Computed values

| compound | symmetry | system | method | result | measured |
|---|---|---|---|---|---|
| Ta₅Si₃N | P6₃/mcm | (101̄2)-oriented surface | GGA-PBEsol | surface energy 2.52 J/m² | - |
| MgAl₂GeN₄ | I4̄2m | - | HSE06 | calculated band gap 4.73 eV | - |
| TlAg₇Ga₈O₁₆ | P1 | - | r2SCANh | volume 13.8 Å³ per atom | - |
| weberite-type Ca₂Sb₂O₇ | - | - | HSE06 | calculated band gap 3.78 eV | band gap = 3.6 eV (powder) |
| Ca₃GaAs₃ | Pnma | - | HSE06 | calculated band gap 1.01 eV | - |
| Ta₆₃WN₆₄ | Fmmm | - | r²SCAN | formation energy -0.97 eV per atom | - |
| CoTh₃Te₂ | C2/m | - | r²SCAN | density 9.36 g/cm³; energy above competing phases -57 meV/atom; cohesive energy 5.50 eV/atom; states at Fermi level 0.39 per eV per atom | - |
| V₃₆Rh₁₇AlC₁₈ | P6̄m2 | - | r²SCAN | formation energy -0.55 eV per atom | - |